Computed values

1. trigonal ordered Ga0.5Al0.5N (#156), +0.75% isotropic strain within the (11-20) plane: GGA-PBE lattice constant a 3.186 Å, lattice constant c 5.181 Å, density 4.574 g/cm³, mean distance to the nearest neighbour 1.929 Å, shortest distance from N to its first shell of neighbours 1.917 Å, longest distance from N to its first shell of neighbours 1.994 Å
2. MnPtNi6 (P4/mmm), at 20 GPa: GGA-PBE lattice constant a 3.511 Å, lattice constant c 7.017 Å, density 11.56 g/cm³, mean distance to the nearest neighbour 2.449 Å, shortest distance from Mn to its first shell of neighbours 2.438 Å, longest distance from Mn to its first shell of neighbours 2.482 Å
3. In2Bi (P6/mmm): GGA-PBE lattice constant a 5.614 Å, lattice constant c 3.282 Å, density 8.130 g/cm³, mean distance to the nearest neighbour 3.255 Å [observed: a = 5.5, c = 3.29 Å (C32, disordered)]
4. monoclinic ordered PtNiSi0.5Ge1.5 (#6): GGA-PBE lattice constant a 5.533 Å, lattice constant b 3.610 Å, lattice constant c 6.029 Å, density 10.39 g/cm³, mean distance to the nearest neighbour 2.420 Å, β of the conventional cell 90.45 °
5. rutile stannic oxide (#136), -0.8% isotropic strain within the (001) plane: r²SCAN lattice constant a 4.722 Å, lattice constant c 3.219 Å, density 6.974 g/cm³, mean distance to the nearest neighbour 2.043 Å, shortest distance from Sn to its first shell of neighbours 2.043 Å, longest distance from Sn to its first shell of neighbours 2.066 Å [observed: unstrained SnO2 (cassiterite, P42/mnm): a = 4.73, c = 3.18 Å, density = 7 g/cm³ (synthetic)]
6. tetragonal Zr3Hf2CN4 (#107), uniaxial strain ∥ [110]: -1%: GGA-PBE lattice constant a 3.232 Å, lattice constant c 23.08 Å, density 9.625 g/cm³, mean distance to the nearest neighbour 2.268 Å, shortest distance from Zr to its first shell of neighbours 2.272 Å, longest distance from Zr to its first shell of neighbours 2.362 Å
7. hexagonal ordered Si0.5Ge0.5 (#186), -3% isotropic strain within the (0001) plane: GGA-PBEsol lattice constant a 3.802 Å, lattice constant c 13.03 Å, density 4.100 g/cm³, mean distance to the nearest neighbour 2.357 Å, shortest distance from Si to its first shell of neighbours 2.334 Å, longest distance from Si to its first shell of neighbours 2.410 Å
8. monoclinic Al3BN4 (#6): GGA-PBEsol lattice constant a 4.789 Å, lattice constant b 2.988 Å, lattice constant c 10.38 Å, density 3.306 g/cm³, mean distance to the nearest neighbour 1.741 Å, β of the conventional cell 90.40 °